Simulation summary

* pristine (-111) facet of m-ZrO2, N atom (bonded to 2 C and Zr, and to Zr of the surface; one of 2 alike) of intact adsorbed Zr(NEtMe)4, coverage 0.75 per nm²: PBEsol ΔSCF on r2SCAN+rVV10 geometries (remark: not checked against measurements) core-level N 1s binding-energy shift (relative to N bonded to 2 C and Zr in gaseous Zr(NEtMe)4) -0.14 eV
* HfO2(-111) (monoclinic, hydroxylated, 2.3 terminal OH nm⁻² + 2.3 bridging OH nm⁻²), N atom (bonded to 2 C and Si, and to Hf of the surface) of intact adsorbed SiH3(NEt2), coverage 0.76 per nm²: PBEsol ΔSCF on r2SCAN+rVV10 geometries (remark: not checked against measurements) core-level N 1s binding-energy shift (relative to N bonded to 2 C and Si in gaseous SiH3(NEt2)) -0.96 eV
* α-cristobalite SiO2(101) with 4.9 single silanols per nm², N atom (in C8H19MoN2S; bonded to C and Mo; one of 2 alike) of the adsorbed product of the step O-Mo(NtBu)2(NMe2)* + H2S → O-Mo(NtBu)2(SH)* + HNMe2 (earlier: Mo(NtBu)2(NMe2)2 binds at O-H and loses NMe2 as HNMe2), coverage 0.61 per nm²: PBEsol ΔSCF on r2SCAN+rVV10 geometries (remark: not checked against measurements; the product may have lower forms) core-level N 1s binding-energy shift (relative to N bonded to C and Mo in gaseous Mo(NtBu)2(NMe2)2) 0.84 eV
* Si2N2O (Cmc21), vacancy of O next to interstitial H, charge +1, atom: N with 3 Si at 1.69 to 1.75 Å, 2.6 Å from the defect: r2SCAN ΔSCF (remark: such values missed their lab check; the H fills the vacancy) core-level N 1s binding-energy shift (relative to the perfect crystal) 0.97 eV, initial-state part of the N 1s shift (relative to the perfect crystal) 1.13 eV, final-state (screening) part of the N 1s shift (relative to the perfect crystal) -0.16 eV